DFT results

Q: What does PBEsol give for a neutral Pt vacancy (site 2 of 7) in Rh3Pt13 [Amm2] (32-atom cell, Rh-rich)?
A: The formation energy E<sub>f</sub> is 1.16 eV.

Task: estimate the r2SCAN+SOC result for a neutral Pd-on-Zn antisite in Sc4Ir2PdZn [R-3m] (32-atom cell, from the pure elements) (remark: doubtful: it includes the strain energy of another functional's geometry).
Answer: formation energy E<sub>f</sub> -1.01 eV

Q: What does r2SCAN give for a neutral La vacancy (10-fold site) in La2Sn5 [P2/m] (28-atom cell, La-rich)?
A: The formation energy E<sub>f</sub> is 3.82 eV.

Task: estimate the MACE-MPA-0 (machine-learned potential) result for a neutral Sn vacancy (site 2 of 2) in SnO2 [Pnma] (48-atom cell, O-rich).
Answer: formation energy E<sub>f</sub> 4.20 eV

Q: What does PET-OMAD-S (machine-learned potential) give for a neutral H interstitial in Rh<sub>5</sub>Y<sub>2</sub>P<sub>2</sub> [P4/mmm] (36 atoms per supercell, pure elements as reference)?
A: The formation energy E<sub>f</sub> is -0.14 eV.

Q: What does PBEsol give for a neutral vacancy on the Ti sublattice (site 3 of 3) in ordered Hf<sub>0.5</sub>Ti<sub>2.5</sub>N<sub>2</sub> [P-1] (30 atoms per supercell, pure elements as reference)?
A: The formation energy E<sub>f</sub> is 3.64 eV.

Q: What does LDA give for neutral antisite Ca on the Sn sublattice in SnZnCa [F-43m] (24 atoms per supercell, pure elements as reference) (remark: doubtful: it includes the strain energy of another functional's geometry)?
A: The formation energy E<sub>f</sub> is 2.17 eV.

Q: What does SevenNet-0 (machine-learned potential) give for a neutral vacancy on the Mg sublattice in HfMgO<sub>3</sub> [R-3] (70 atoms per supercell, pure elements as reference)?
A: The formation energy E<sub>f</sub> is 6.51 eV.

Task: estimate the MACE-MPA-0 (machine-learned potential) result for neutral antisite Al on the Ni sublattice in Al<sub>3</sub>Cu<sub>2</sub>NiHf<sub>2</sub>Sc [Amm2] (36 atoms per supercell, pure elements as reference).
Answer: formation energy E<sub>f</sub> 1.45 eV

Task: estimate the r2SCAN+rVV10 result for neutral antisite Ga on the In sublattice (site 3 of 4) in Al<sub>2</sub>GaIn<sub>4</sub>N<sub>7</sub> [Cm] (28 atoms per supercell, pure elements as reference).
Answer: formation energy E<sub>f</sub> -1.04 eV

Task: estimate the PBEsol result for a neutral vacancy on the Sb sublattice (site 1 of 3) in Ni<sub>3</sub>La<sub>2</sub>MgSb<sub>4</sub> [P-4m2] (30 atoms per supercell, pure elements as reference).
Answer: formation energy E<sub>f</sub> 1.61 eV

Q: What does PBEsol give for a neutral vacancy on the Ga sublattice (next to 4 P) in Ga<sub>4</sub>NP<sub>2</sub>As [Pmm2] (32 atoms per supercell, pure elements as reference)?
A: The formation energy E<sub>f</sub> is 3.66 eV.